Computed values

cubic Rh₇Ag (Fm-3m) by DFT (LDA) => incompressibility 291 GPa
orthorhombic La₃Pd₄Hg₄ (Immm) by DFT-PBEsol => incompressibility 92 GPa
rhombohedral LuSbO₃ (R3m) by PBEsol+D3(BJ) => incompressibility 81 GPa
rhombohedral ScInSe₂ (R3m) by PET-OMAD-S (machine-learned potential) => incompressibility 43 GPa
TiV5W2 (I4/mmm) by MACE-MPA-0 (machine-learned potential) => incompressibility 203 GPa
Pt2CuAl4 (I4/mmm), on the lattice of Co2CuAl4 by PET-OMat-S (machine-learned potential) => incompressibility 204 GPa
monoclinic ordered LaCdSi₀.₂₅Ge₀.₇₅ (C2) by DFT-r2SCAN => incompressibility 67 GPa
rhombohedral GeTeF₆ (R-3) by DFT-PBEsol => incompressibility 58 GPa
tetragonal HgMn₆Se₇ (I-4m2) by MACE-MPA-0 (machine-learned potential) => incompressibility 40 GPa
trigonal CdMg₅Te₆ (P3m1) by DFT-HSE06 => incompressibility 38 GPa
cubic SrIn (Pm-3m) by DFT-PBEsol => incompressibility 31 GPa
cubic Na₉AsTe₃ (Pm-3m) by PET-OMat-S (machine-learned potential) => incompressibility 19 GPa
rhombohedral IrYF₆ (R-3) by DFT-PBEsol => incompressibility 7 GPa
InGa2AlP4 (I-4) by DFT-r2SCAN => incompressibility 84 GPa
rhombohedral Ag₃Pd₃Sn₂ (R3m) by PET-MAD-S 1.6 (machine-learned potential) => incompressibility 113 GPa
Cd3Zn3S2Se4 (P3m1) by PET-MAD-S 1.6 (machine-learned potential) => incompressibility 58 GPa